First-principles data

Ti2Sn [#139], (001) slab, 13.5 Å film by HSE06 hybrid DFT → vacuum work function 3.76 eV
BaGa2Al4 [#65], (110) slab, 8.6 Å film by r2SCAN meta-GGA → vacuum work function 3.92 eV
In6AsSb5 [#38], (110) slab, 8.4 Å film by HSE06 hybrid DFT (remark: doubtful) → vacuum work function 4.13 eV
GdPtSi [#109], (110) slab, 4.3 Å film by r2SCAN meta-GGA → vacuum work function 3.55 eV
Ti4TaN4 [#87], (100) slab, 10.0 Å film by GAM → vacuum work function 2.95 eV
Pt2NiGe4 [#166], (11-20) slab, 5.9 Å film by DFT (PBEsol) → vacuum work function 4.75 eV
Hf2S3 [#148], (11-20) slab, 12.1 Å film by HSE06 hybrid DFT → vacuum work function 4.28 eV
Ta4FeCo [#97], (100) slab, 12.1 Å film by vdW-DF2 → vacuum work function 4.03 eV
MgSc3In2, film, in (10-10) orientation,, about 9 Å thick ({211} on the underlying cubic axes), with Ga for the outermost In by DFT-LDA → vacuum work function 3.20 eV
CrIr2Pd [#166], (11-20) slab, 5.4 Å film by HSE06 hybrid DFT → vacuum work function 5.13 eV
MgSc4C2S [P-6m2], (11-20) surface, 8.4 Å film by DFT-LDA → vacuum work function 3.41 eV
Sc4RuAg3 [#123], (110) slab, 4.6 Å film by DFT (PBEsol) → vacuum work function 3.58 eV